{"compound": "Ba₂P₂S₆", "space_group": "P2₁/c", "system": "absolute temperature 600 K", "method": "r2SCAN+rVV10", "heat-carrier mean free path (median) [nm]": 19, "median speed of heat-carrying phonons [km s⁻¹]": 1.9, "median τ of heat-carrying phonons [ps]": 8.6}
{"compound": "Sr2Zr3O8", "space_group": "C2/m", "method": "r2SCAN", "strongest infrared line wavenumber [cm-1]": 291, "integrated IR intensity (strongest peak) [km/mol]": 2881, "sum of infrared (IR) band intensities [km/mol]": 12272, "highest longitudinal-optic (LO) polar mode frequency [cm-1]": 669}
{"compound": "molybdite (MoO₃)", "method": "r2SCAN+rVV10", "compressive thermal stress along a per unit temperature rise in a fixed cell at 300 K [MPa/K]": 1.8, "thermal pressure slope ∂Pth/∂T along b at 300 K [MPa/K]": 1.5, "∂Pc/∂T at constant strain at 300 K [MPa/K]": 1.5}
{"compound": "defect chalcopyrite ZnIn₂Te₄", "method": "HSE06 + SOC", "S_undoped(900 K) [μV K⁻¹]": -311}